When Mn2NiZnAl4 (Pmmm, #47) is calculated with PET-OMat-S (machine-learned potential), the heat of formation is -0.30 eV per atom.